Computed values

With PBEsol on HSE06 geometries, we obtain for the Y-Sr pair (Y_Hf–Sr_Hf) in o-hafnium(IV) oxide (Pca21, orthorhombic) (charge state 0, total spin 1/2, approximate point group C1) (remark: a lower, rearranged state exists; the electron may be partly the host's own) a spin population summed over all Hf atoms of -0.03 electrons, a spin population summed over all O atoms of 1.03 electrons, a spin population summed over all Sr atoms of 0.00 electrons and a spin population summed over all Y atoms of 0.00 electrons.